1. Ag2SO3 (silver(I) sulfite) (P21/c), (001)-oriented surface, thickness t = 4.7 Å: WC (remark: doubtful: it includes the strain energy of another functional's geometry) surface energy per unit area 0.33 J/m^2
2. MgLa2Al (Fm-3m), (110) surface, 10.8 Å film: SevenNet-l3i5 (machine-learned potential) surface energy per unit area 0.54 J/m^2
3. L12 TaCo3 (Pm-3m), (311) surface, 5.4 Å film: r2SCAN (remark: doubtful: it includes the strain energy of another functional's geometry) surface energy per unit area 2.88 J/m^2
4. La2NiSn4 (Amm2), (010) surface, 9.0 Å film: r2SCAN surface energy per unit area 1.07 J/m^2
5. Ba2Au (I4/mcm), (100) surface, 15.7 Å film: r2SCAN+rVV10 surface energy per unit area 0.41 J/m^2
6. HgZn4Te5 (I-4m2), (100) surface, 6.5 Å film: HSE06 surface energy per unit area 0.26 J/m^2
7. NbAu2(001) slab (Cmcm), thickness t = 4.8 Å: HSE06 (remark: doubtful: it includes the strain energy of another functional's geometry) surface energy per unit area 1.04 J/m^2
8. AuAgCuIn (P3m1), (11-20) surface, 7.5 Å film: r2SCAN surface energy per unit area 0.60 J/m^2